First-principles data

- Cs₄GePb₃Sb₄ in No. 8: PBEsol mixing enthalpy with respect to P63mc CsGeSb and P63mc CsPbSb 12.12 meV per atom